Simulation summary

monoclinic CaMnAl11 (C2/m, #12) was studied in DFT (r2SCAN), where its first-neighbor distance r(Mn–Al) equals 2.59 Å, its first-neighbor distance r(Al–Al) equals 2.61 Å and its first-neighbor distance r(Ca–Al) equals 3.26 Å.

Within r2SCAN+rVV10, rhombohedral Cs2CeMg3Cl12 (R-3m, #166) is found to have a first-neighbor distance r(Mg–Cl) of 2.43 Å, a first-neighbor distance r(Ce–Cl) of 2.63 Å and a first-neighbor distance r(Cs–Cl) of 3.61 Å.

monoclinic Y4GeAs2S (P2/m, #10) was studied in DFT (r2SCAN), where its first-neighbor distance r(Y–Ge) equals 2.86 Å, its first-neighbor distance r(Y–As) equals 2.88 Å and its first-neighbor distance r(Y–S) equals 2.88 Å.

monoclinic Li3Mg2NpO6 (C2/m, #12) was studied in DFT (r2SCAN), where its first-neighbor distance r(Li–O) equals 2.05 Å, its first-neighbor distance r(Np–O) equals 2.06 Å and its first-neighbor distance r(Mg–O) equals 2.08 Å.

monoclinic MgPdAu (Cm, #8) was studied in DFT (r2SCAN), where its first-neighbor distance r(Mg–Pd) equals 2.75 Å, its first-neighbor distance r(Mg–Au) equals 2.78 Å and its first-neighbor distance r(Pd–Au) equals 2.78 Å.

VCrMnGe (F-43m) was studied in DFT (r2SCAN), where its first-neighbor distance r(Cr–Ge) equals 2.52 Å, its first-neighbor distance r(V–Cr) equals 2.52 Å and its first-neighbor distance r(V–Mn) equals 2.52 Å.

MgUCl6 (C2/m) was studied in r2SCAN+rVV10, where its first-neighbor distance r(Mg–Cl) equals 2.49 Å and its first-neighbor distance r(U–Cl) equals 2.60 Å.

orthorhombic La2Au3Al (Fmmm, #69) was studied in DFT (r2SCAN), where its first-neighbor distance r(Au–Al) equals 2.55 Å and its first-neighbor distance r(La–Au) equals 3.25 Å.